{"compound": "monoclinic InTi3N", "space_group": "C2/m", "method": "PET-OMAD-S (machine-learned potential)", "formation energy [eV/atom]": -0.97}
{"compound": "triclinic Ba4C2N4Br2ICl", "space_group": "P1", "method": "DFT-r2SCAN", "formation energy [eV/atom]": -1.71}
{"compound": "hexagonal ZnKP", "space_group": "P63/mmc", "method": "r2SCAN+rVV10", "formation energy [eV/atom]": -0.58}
{"compound": "rhombohedral AlPdSrBa", "space_group": "R3m", "method": "r2SCAN+D3(BJ)", "formation energy [eV/atom]": -0.43}
{"compound": "monoclinic PtSnS2Se2", "space_group": "Cm", "method": "rVV10", "formation energy [eV/atom]": -0.41}
{"compound": "tetragonal Bi3La4Te", "space_group": "I4/mmm", "method": "MACE-MPA-0 (machine-learned potential)", "formation energy [eV/atom]": -1.24}
{"compound": "CdInGaSiAs4", "space_group": "I-4", "method": "DFT-HSE06", "formation energy [eV/atom]": -0.31}
{"compound": "orthorhombic PbSnIn2Au8Sb4", "space_group": "Cmmm", "method": "r2SCAN+SOC", "remark": "doubtful: it includes the strain energy of another functional's geometry", "formation energy [eV/atom]": -0.08}